Computed values

formula; symmetry; case; theory; remark; result; expt.
BaPbOS; R3m; uniaxial strain ε = -1% along [0001]; GGA-PBE; -; "unit-cell edge length a 4.130 Å; length of lattice vector c 20.26 Å; density ρ 6.533 g cm⁻³; mean nearest-neighbour (NN) spacing 2.770 Å; shortest Pb–neighbor distance in the first coordination shell 2.880 Å; maximum first-shell Pb–neighbour separation r_max 2.941 Å"; -
WAl5; P6322; +1.6% uniaxial strain along [0001]; DFT-LDA; -; average volume per atom 15.0 Å3/atom; -
3C-SiC; F-43m; +0.75% biaxial strain in the (110) plane; PBE+D3(BJ); -; computed direct band gap 4.682 eV; unstrained SiC (cubic, F-43m): smallest direct gap = 6.0 eV (300 K)
Rh3MnO6; Cmmm; -; PBE+U; -; net magnetic moment μ 0.45 Bohr magnetons per atom; -
CoAl2O4; Fd-3m; +2.4% biaxial strain in the (001) plane; HSE; -; net magnetic moment μ 0.00 Bohr magnetons per atom; -
Mo3ReS5Se3; Pm; (001) plane strained biaxially by -0.75%; r2SCAN+rVV10; -; computed band gap 0.00 eV; -
BaCaTi2O6; P4/mmm; (001) plane strained biaxially by +0.75%; PET-MAD-S 1.6+D3(BJ) (machine-learned potential); -; "elastic strain energy 1.555 meV per atom; mean in-plane normal stress in the tension-positive convention 2.757 GPa"; -
Cd4S2SeTe; Cm; +3% strain along the [010] axis, no transverse cell relaxation; Stillinger-Weber (force field); -; "elastic strain energy 6.891 meV per atom; axial stress under uniaxial loading (tensile positive) 2.627 GPa"; -
W3MoS2Se6; Pm; uniaxial strain ε = -1.5% along [010]; PBE+D3(BJ); -; computed band gap 0.84 eV; -
hcp metallic rhodium; P63/mmc; uniaxial strain ε = +0.5% along [0001]; GGA-PBE; doubtful; mean Fermi velocity ⟨vF⟩ 3.690 10⁵ m/s; -
RuCo3Si8; R-3m; at 5 GPa; r²SCAN; -; near-Fermi-level density of states (DOS, window half-width ≈ 0.4 eV) 0.309 states/eV per atom; -
CsCNS; Pnma; -; GGA-PBEsol; -; formation energy per atom -0.47 eV per atom; formation enthalpy = -50 kcal/mol (298 K, thiocyanate)